r2SCAN meta-GGA predicts that tetragonal NiLaAs [I4_1md] has a La 5d projected DOS at the Fermi level (states/eV per La atom) of 0.66, a La 4f projected DOS at the Fermi level (states/eV per La atom) of 0.067, a Ni 3d projected DOS at the Fermi level (states/eV per Ni atom) of 0.38, an As 4s projected DOS at the Fermi level (states/eV per As atom) of 0.006 and an As 4p projected DOS at the Fermi level (states/eV per As atom) of 0.21.

r2SCAN meta-GGA predicts that tetragonal Co2CaAs2 [P4/nmm] has a Ca 3d projected DOS at the Fermi level (states/eV per Ca atom) of 0.25, a Co 3d projected DOS at the Fermi level (states/eV per Co atom) of 0.65, an As 4s projected DOS at the Fermi level (states/eV per As atom) of 0.018 and an As 4p projected DOS at the Fermi level (states/eV per As atom) of 0.27.

r2SCAN meta-GGA gives cubic InRu2Sc [Fm-3m] a Sc 3d projected DOS at the Fermi level (states/eV per Sc atom) of 0.37, a Ru 4d projected DOS at the Fermi level (states/eV per Ru atom) of 1.72, an In 5s projected DOS at the Fermi level (states/eV per In atom) of 0.22 and an In 5p projected DOS at the Fermi level (states/eV per In atom) of 0.38.

r2SCAN meta-GGA predicts that monoclinic TaLa5N6 [C2/m] has a La 5d projected DOS at the Fermi level (states/eV per La atom) of 0.42, a La 4f projected DOS at the Fermi level (states/eV per La atom) of 0.059, a Ta 5d projected DOS at the Fermi level (states/eV per Ta atom) of 0.10 and a N 2p projected DOS at the Fermi level (states/eV per N atom) of 0.064.

r2SCAN meta-GGA predicts that tetragonal Al3Pd12Nb [P4/mmm] has a Nb 4d projected DOS at the Fermi level (states/eV per Nb atom) of 0.39, a Pd 4d projected DOS at the Fermi level (states/eV per Pd atom) of 0.45 and an Al 3p projected DOS at the Fermi level (states/eV per Al atom) of 0.14.

r2SCAN meta-GGA predicts that hexagonal VTaNa2Se4 [P-6m2] has a Ta 5d projected DOS at the Fermi level (states/eV per Ta atom) of 0.54, a V 3d projected DOS at the Fermi level (states/eV per V atom) of 0.54 and a Se 4p projected DOS at the Fermi level (states/eV per Se atom) of 0.057.

r2SCAN meta-GGA gives La2Ni4Si3P [P4mm] a La 5d projected DOS at the Fermi level (states/eV per La atom) of 0.60, a La 4f projected DOS at the Fermi level (states/eV per La atom) of 0.072, a Ni 3d projected DOS at the Fermi level (states/eV per Ni atom) of 0.68, a Si 3p projected DOS at the Fermi level (states/eV per Si atom) of 0.37 and a P 3p projected DOS at the Fermi level (states/eV per P atom) of 0.18.

r2SCAN meta-GGA predicts that orthorhombic Zr2ScYN4 [Imma] has an Y 4d projected DOS at the Fermi level (states/eV per Y atom) of 0.25, a Sc 3d projected DOS at the Fermi level (states/eV per Sc atom) of 0.30, a Zr 4d projected DOS at the Fermi level (states/eV per Zr atom) of 0.47 and a N 2p projected DOS at the Fermi level (states/eV per N atom) of 0.085.

r2SCAN+rVV10 gives rhombohedral La8Ge3SbTe4 [R-3m] a Te 5s projected DOS at the Fermi level (states/eV per Te atom) of 0.001 and a Te 5p projected DOS at the Fermi level (states/eV per Te atom) of 0.039.

r2SCAN meta-GGA predicts that tetragonal Am4S7 [P-42m] has an Am 6d projected DOS at the Fermi level (states/eV per Am atom) of 0.097, an Am 5f projected DOS at the Fermi level (states/eV per Am atom) of 1.55 and a S 3p projected DOS at the Fermi level (states/eV per S atom) of 0.29.

r2SCAN meta-GGA predicts that tetragonal RuNi3Sc4 [P4/mmm] has a Sc 3d projected DOS at the Fermi level (states/eV per Sc atom) of 0.45, a Ni 3d projected DOS at the Fermi level (states/eV per Ni atom) of 0.52 and a Ru 4d projected DOS at the Fermi level (states/eV per Ru atom) of 0.28.

r2SCAN meta-GGA gives triclinic Al12Mn7 [P-1] a Mn 3d projected DOS at the Fermi level (states/eV per Mn atom) of 0.77 and an Al 3p projected DOS at the Fermi level (states/eV per Al atom) of 0.20.

r2SCAN+rVV10 predicts that hexagonal LuRb6S4 [P6_3mc] has a Lu 5d projected DOS at the Fermi level (states/eV per Lu atom) of 0.044, a Lu 4f projected DOS at the Fermi level (states/eV per Lu atom) of 0.00 and a S 3p projected DOS at the Fermi level (states/eV per S atom) of 0.013.

r2SCAN meta-GGA predicts that tetragonal SnZn3Mg4 [P4/mmm] has a Zn 3d projected DOS at the Fermi level (states/eV per Zn atom) of 0.006, a Sn 5s projected DOS at the Fermi level (states/eV per Sn atom) of 0.049 and a Sn 5p projected DOS at the Fermi level (states/eV per Sn atom) of 0.42.

r2SCAN+U predicts that SrEu2NpO6 [C2/m] has a Sr 4d projected DOS at the Fermi level (states/eV per Sr atom) of 0.021, a Eu 5d projected DOS at the Fermi level (states/eV per Eu atom) of 0.020, a Eu 4f projected DOS at the Fermi level (states/eV per Eu atom) of 4.83, a Np 6d projected DOS at the Fermi level (states/eV per Np atom) of 0.011, a Np 5f projected DOS at the Fermi level (states/eV per Np atom) of 0.17 and an O 2p projected DOS at the Fermi level (states/eV per O atom) of 0.049.

r2SCAN meta-GGA gives La2MgNi4Sn3 [P-4m2] a La 5d projected DOS at the Fermi level (states/eV per La atom) of 0.78, a La 4f projected DOS at the Fermi level (states/eV per La atom) of 0.078, a Ni 3d projected DOS at the Fermi level (states/eV per Ni atom) of 0.64, a Sn 5s projected DOS at the Fermi level (states/eV per Sn atom) of 0.034 and a Sn 5p projected DOS at the Fermi level (states/eV per Sn atom) of 0.48.

r2SCAN meta-GGA predicts that La2Mg4RhAu [Amm2] has a La 5d projected DOS at the Fermi level (states/eV per La atom) of 0.98, a La 4f projected DOS at the Fermi level (states/eV per La atom) of 0.092, a Rh 4d projected DOS at the Fermi level (states/eV per Rh atom) of 0.29 and an Au 5d projected DOS at the Fermi level (states/eV per Au atom) of 0.044.

r2SCAN+rVV10 gives CsCe2Te6 [Amm2] a Ce 5d projected DOS at the Fermi level (states/eV per Ce atom) of 0.065, a Ce 4f projected DOS at the Fermi level (states/eV per Ce atom) of 1.97, a Te 5s projected DOS at the Fermi level (states/eV per Te atom) of 0.017 and a Te 5p projected DOS at the Fermi level (states/eV per Te atom) of 0.28.

r2SCAN meta-GGA gives GdIrGe2 [Immm] a Gd 5d projected DOS at the Fermi level (states/eV per Gd atom) of 0.38, a Gd 4f projected DOS at the Fermi level (states/eV per Gd atom) of 0.034, an Ir 5d projected DOS at the Fermi level (states/eV per Ir atom) of 0.30, a Ge 4s projected DOS at the Fermi level (states/eV per Ge atom) of 0.022 and a Ge 4p projected DOS at the Fermi level (states/eV per Ge atom) of 0.19.

r2SCAN+rVV10 gives rhombohedral NpU3Tl3S8 [R-3m] a Tl 6s projected DOS at the Fermi level (states/eV per Tl atom) of 0.00, a Tl 6p projected DOS at the Fermi level (states/eV per Tl atom) of 0.025, a U 6d projected DOS at the Fermi level (states/eV per U atom) of 0.12, a U 5f projected DOS at the Fermi level (states/eV per U atom) of 0.78, a Np 6d projected DOS at the Fermi level (states/eV per Np atom) of 0.10 and a Np 5f projected DOS at the Fermi level (states/eV per Np atom) of 0.099.

r2SCAN+rVV10 gives monoclinic RbTe6 [C2/c] a Te 5s projected DOS at the Fermi level (states/eV per Te atom) of 0.008 and a Te 5p projected DOS at the Fermi level (states/eV per Te atom) of 0.14.

r2SCAN meta-GGA gives monoclinic In2Pt3Sc2 [C2/m] a Sc 3d projected DOS at the Fermi level (states/eV per Sc atom) of 0.58, a Pt 5d projected DOS at the Fermi level (states/eV per Pt atom) of 0.24, an In 5s projected DOS at the Fermi level (states/eV per In atom) of 0.068 and an In 5p projected DOS at the Fermi level (states/eV per In atom) of 0.40.

r2SCAN meta-GGA gives orthorhombic Ni4Sr3Si4 [Immm] a Sr 4d projected DOS at the Fermi level (states/eV per Sr atom) of 0.35, a Ni 3d projected DOS at the Fermi level (states/eV per Ni atom) of 0.56 and a Si 3p projected DOS at the Fermi level (states/eV per Si atom) of 0.51.

r2SCAN meta-GGA gives monoclinic Pt2LaSi2 [P2_1/c] a La 5d projected DOS at the Fermi level (states/eV per La atom) of 0.59, a La 4f projected DOS at the Fermi level (states/eV per La atom) of 0.072, a Pt 5d projected DOS at the Fermi level (states/eV per Pt atom) of 0.20 and a Si 3p projected DOS at the Fermi level (states/eV per Si atom) of 0.30.

r2SCAN meta-GGA predicts that tetragonal W4Nb4Ta [I4/mmm] has a Ta 5d projected DOS at the Fermi level (states/eV per Ta atom) of 0.52, a Nb 4d projected DOS at the Fermi level (states/eV per Nb atom) of 0.67 and a W 5d projected DOS at the Fermi level (states/eV per W atom) of 0.53.

r2SCAN meta-GGA gives Zr3CBi [Cmmm] a Zr 4d projected DOS at the Fermi level (states/eV per Zr atom) of 0.87, a C 2p projected DOS at the Fermi level (states/eV per C atom) of 0.082, a Bi 6s projected DOS at the Fermi level (states/eV per Bi atom) of 0.012 and a Bi 6p projected DOS at the Fermi level (states/eV per Bi atom) of 0.23.

r2SCAN meta-GGA predicts that orthorhombic Hg3Li5 [Cmmm] has a Hg 5d projected DOS at the Fermi level (states/eV per Hg atom) of 0.010.

r2SCAN meta-GGA gives orthorhombic Mo3W [Cmcm] a W 5d projected DOS at the Fermi level (states/eV per W atom) of 0.34 and a Mo 4d projected DOS at the Fermi level (states/eV per Mo atom) of 0.45.

r2SCAN meta-GGA gives tetragonal BiAu2Ho5 [I4/mcm] a Ho 5d projected DOS at the Fermi level (states/eV per Ho atom) of 0.92, an Au 5d projected DOS at the Fermi level (states/eV per Au atom) of 0.075, a Bi 6s projected DOS at the Fermi level (states/eV per Bi atom) of 0.015 and a Bi 6p projected DOS at the Fermi level (states/eV per Bi atom) of 0.19.

r2SCAN meta-GGA gives monoclinic Pt2Pd3Ba8 [C2/m] a Ba 5d projected DOS at the Fermi level (states/eV per Ba atom) of 0.52, a Pd 4d projected DOS at the Fermi level (states/eV per Pd atom) of 0.030 and a Pt 5d projected DOS at the Fermi level (states/eV per Pt atom) of 0.034.

r2SCAN meta-GGA predicts that orthorhombic AlCa [Pbcm] has a Ca 3d projected DOS at the Fermi level (states/eV per Ca atom) of 0.56 and an Al 3p projected DOS at the Fermi level (states/eV per Al atom) of 0.71.

r2SCAN+rVV10 predicts that trigonal CrIn2Te4 [P-3m1] has an In 5s projected DOS at the Fermi level (states/eV per In atom) of 0.12, an In 5p projected DOS at the Fermi level (states/eV per In atom) of 0.056, a Cr 3d projected DOS at the Fermi level (states/eV per Cr atom) of 0.76, a Te 5s projected DOS at the Fermi level (states/eV per Te atom) of 0.027 and a Te 5p projected DOS at the Fermi level (states/eV per Te atom) of 0.20.